compound & space group & system & method & lowest zone-center optical phonon frequency (negative if imaginary) [cm⁻¹] \\
\hline
rhombohedral ordered Sn$_{0.6}$Si$_{0.4}$ & R3m, #160 & - & PET-OMat-S (machine-learned potential) & 24.49 \\
NaBS2 & P21/c & - & GGA-PBEsol & 14.55 \\
hexagonal close-packed ruthenium & - & -1.6% biaxial strain parallel to (10$\bar{1}$0) & GGA-PBE & 202.8 \\
TaSi2C3 & Imm2 & - & SevenNet-l3i5 (machine-learned potential) & 151.5 \\
Cu2GaBiSe4 & I-4 & - & PET-OMat-S (machine-learned potential) & 43.64 \\
zinc-blende aluminum phosphide & - & under uniaxial strain of +3.6% in the [110] direction & PET-OMat-S+D3(BJ) (machine-learned potential) & 429.4 \\
tetragonal titanium diselenide (TiSe$_{2}$) & P4$_{2}$/nmc, #137 & P = 8 GPa & PET-MAD-S 1.6 (machine-learned potential) & -81.64 \\
cubic GeNiSi & F$\bar{4}$3m, #216 & - & GGA-PBE & 214.3 \\
monoclinic ordered Hf$_{0.5}$Ti$_{0.5}$S$_{1.75}$Se$_{0.25}$ & Cm, #8 & - & PET-MAD-S 1.6 (machine-learned potential) & 63.00 \\
orthorhombic ordered Ga$_{0.5}$Al$_{0.5}$P$_{0.5}$Sb$_{0.5}$ & Pmm2, #25 & +2% biaxial (010) strain at constant perpendicular cell length & PET-OMat-S+D3(BJ) (machine-learned potential) & 76.33 \\
cubic sodium barium indium phosphide (NaBaIn$_{3}$P$_{4}$) & P$\bar{4}$3m, #215 & - & RPBE+D3 & 61.01 \\
W2MoSi6 & C222 & +1% biaxial strain in the (100) plane & GGA-PBEsol & 151.7 \\
monoclinic ZrTiN$_{2}$O & Cm, #8 & - & MACE-MPA-0 (machine-learned potential) & -145.8 \\
TaN & P63/mmc & on the lattice of MoN & PET-OMAD-S (machine-learned potential) & 106.6 \\
rhombohedral lanthanum yttrium nitride (LaY$_{4}$N$_{5}$) & R$\bar{3}$m, #166 & +2% biaxial (0001) strain at constant perpendicular cell length & PET-MAD-S 1.6 (machine-learned potential) & 67.53 \\
δ′-LiAl$_{3}$ & - & +2.25% [001]/[110] shear strain & CHGNet 0.3.0 (machine-learned potential) & 141.1 \\
LiLaVAs2 & Pmmm & - & PET-OMat-S (machine-learned potential) & 108.8 \\
hexagonal tungsten disulfide (WS$_{2}$) & P6$_{3}$/mmc, #194 & +3.6% biaxial (0001) strain at constant perpendicular cell length & optB88-vdW & 24.77 \\
AuCu3-type ScIn$_{3}$ & - & - & PET-OMat-S (machine-learned potential) & 83.23 \\
hexagonal sodium tin phosphide (NaSnP) & P6$_{3}$mc, #186 & - & r²SCAN & 36.75 \\
VWO5 & Amm2 & - & CHGNet 0.3.0 (machine-learned potential) & -340.0 \\
monoclinic In$_{3}$BAs$_{4}$ & Pm, #6 & - & PET-OMat-S (machine-learned potential) & 29.88 \\
orthorhombic SbAlPAs & Pmm2, #25 & - & PET-OMat-S (machine-learned potential) & 90.70 \\
orthorhombic TeMoO$_{6}$ & Pmm2, #25 & - & PET-OMat-S (machine-learned potential) & -275.6 \\